Computed values

α-cristobalite SiO2(101) with 4.9 Q3 silanols (single Si-OH) per nm², reaction O-Y(MeCp)2* + O3 → O-Y(MeCp)(MeCpO3)* (oxidant's insertion; following O-H* + Y(MeCp)3 → O-Y(MeCp)2* + MeCpH; the grafted Y is bonded to one O and one OH of the surface), cell cross-section 1.63 nm² parallel to the surface by rev-vdW-DF2//r²SCAN+rVV10 (remark: not checked against measurements; an electron probably moves on adsorption; its electronic state is in doubt; the surface has already gained unpaired spins) => adsorption energy before reaction (negative if bound) -0.78 eV
β-Si3N4(0001) with NH2 at 6.0 × 10¹⁴ cm⁻² and NH at 6.0 × 10¹⁴ cm⁻², reaction N-H* + Ge(OMe)4 → N-Ge(OMe)3* + MeOH (first ligand exchange), calculated in a cell of 1.50 square nanometers by r²SCAN+rVV10 (remark: not checked against measurements) => adsorption energy before reaction (negative if bound) -0.90 eV, reaction energy (from the separated reactants to the separated products) -0.40 eV, reaction energy (from the separated reactants to the separated products, at the best site found) -0.48 eV, reaction energy (from the separated reactants to the adsorbed products, before desorption) -0.77 eV, desorption energy of the gaseous product 0.37 eV
Ge(111) with every top Ge atom bearing a single H, etch step (*Ge)GeCl3 + H(g) → *Ge• + GeHCl3(g) (H• breaking the last Ge-Ge back bond), simulation cell with a 1.25 nm² cross-section parallel to the surface by HSE06-D3(BJ)//r²SCAN+rVV10 (remark: not checked against measurements) => adsorption energy before reaction (negative if bound) -0.01 eV, reaction energy (from the separated reactants to the separated products, at the best site found) -0.35 eV
otherwise clean AlN(10-10), reaction H2O(g) + H* → OH* + H2(g) (exchange with a surface group; the molecule's H atom bonds to the surface group's H atom, and the rest of the molecule stays on the surface) at a surface Al atom, 1.23 nm² cell by ωB97M-V//r²SCAN+rVV10 (remark: not checked against measurements) => adsorption energy before reaction (negative if bound) -1.51 eV, reaction energy (from the separated reactants to the separated products) -1.14 eV, reaction energy (from the separated reactants to the adsorbed products, before desorption) -1.39 eV, desorption energy of the gaseous product 0.25 eV
fluorine-terminated m-HfO2(-111) with a F surface density of 18.3 nm⁻², ligand transfer F* + SiFCl3 → Cl* + SiF2Cl2, which hands Cl to a top Hf atom (originally bonded to 5 F and 3 O), simulation cell with a 1.31 nm² cross-section parallel to the surface by ωB97M-V//r²SCAN+rVV10 (remark: not checked against measurements; the starting site has a lower form; the surface is metastable, as it has a lower form) => adsorption energy before reaction (negative if bound) -0.63 eV, reaction energy (from the separated reactants to the adsorbed products, before desorption) -0.22 eV, reaction energy (from the separated reactants to the separated products, in the surface's lowest form found) -0.16 eV
hydrogen-passivated (2×1) reconstruction of the silicon (001) surface, outside the reaction site, reaction GeH3Cl(g) → GeH3* + Cl* (dissociative adsorption) at neighbouring atoms of two dimers in one row (bare Si and bare Si), cell cross-section 2.36 nm² parallel to the surface by RPBE//r²SCAN+rVV10 (remark: not checked against measurements) => adsorption energy before reaction (negative if bound) 0.07 eV, reaction energy (from the separated reactants to the product) -2.36 eV
bare TiO2 anatase (001), etch step *TiF2 + HF(g) → *TiF2-F + H (on 1 F) (HF splitting its H-F bond; once the site has reacted with 2 HF), simulation cell with a 1.28 nm² cross-section parallel to the surface by ωB97M-V//r²SCAN+rVV10 (remark: not checked against measurements; the surface is metastable, as it has a lower form) => adsorption energy before reaction (negative if bound) -0.75 eV